First-principles data

Crystal & Case & Functional & Remark & Binding energy E$_b$ of the ruthenium 3d5/2 level with respect to the Fermi energy after calibration to one experimental line [eV] & Ru 3d5/2 core-level shift with respect to the substrate line [eV] & Ru 3d5/2 initial-state shift vs. the substrate line [eV] & Final-state (screening) contribution to the Ru 3d5/2 binding energy shift from the substrate line [eV] \\
\hline
clean Ru(0001) & surface Ru atom (bonded to H and 9 Ru, and to C of the adsorbate; 0.1 Å above the adsorbate-free surface's top heavy atom; one of 2 alike) beside the adsorbed product of the step Ru(EtCp)2 → C14H17Ru* + H* (Ru(EtCp)2 dissociates at a C-H bond of an ethyl's CH3), adsorbed at a surface density of 0.99 × 10¹⁴ per cm² & r2SCAN ΔSCF on r2SCAN+rVV10 geometries & its lab check passed, but had no case like this; the product may have lower forms & 279.80 & -0.20 & -0.18 & -0.02 \\